Calculations on Ni5In in Cmmm (spins alternating (100) planes) with r²SCAN-L yield a density of states within about 0.4 eV of the Fermi energy of 1.524 states/eV per atom and a highest spin magnetic moment among all atomic sites of 0.152 μB.
With MVS, we obtain for the tin sulfide Sn6S5 in #12 (+0.8% uniaxial strain along [001]) a density of states within about 0.4 eV of the Fermi energy of 0.262 states/eV per atom.
With HSE06, we obtain for intermetallic MnFeCo3Ni3 in #66 (-2% biaxial strain in the (001) plane) a density of states within about 0.4 eV of the Fermi energy of 0.235 states/eV per atom, a spin polarization near EF of -20.12 % and a highest spin magnetic moment among all atomic sites of 3.801 μB.
Calculations on the yttrium indium ruthenium oxide YInRu2O7 in #74 with r2SCAN (remark: not the ground state) yield a density of states within about 0.4 eV of the Fermi energy of 0.237 states/eV per atom, a spin polarization near EF of -95.07 %, a Hill shear modulus of 90.90 GPa, an E_VRH of 238.1 GPa, a highest spin magnetic moment among all atomic sites of 1.345 μB and a Hill-averaged Poisson ratio of 0.310.